Calculated properties

At the LAK on r²SCAN geometries level, a Ga atom (bonded to 4 O; 3.00 Å from the defect) at interstitial H (charge +1; as a hydroxyl; nearest metals In at 2.6 Å, In at 2.7 Å, In at 2.8 Å, Ga at 2.8 Å and Zn at 2.9 Å) in a-InGaZnO4 (cooling rate 270 K/ps) (remark: such values missed their lab check; a learned potential made the glass; includes a lasting rearrangement of the glass) shows a gallium-71 quadrupolar coupling C_Q of 20.3 MHz.